Computed values

| Crystal | Space group | Functional | Result |
|---|---|---|---|
| LaPt6Ga4 | P-6m2, No. 187 | DFT-r2SCAN | maximum ρλ over the transport axes 18.2 ×10⁻¹⁶ Ω m² |
| Sr2InAl | P4/mmm | DFT-r2SCAN | cell volume per atom 32.1 Å^3/atom |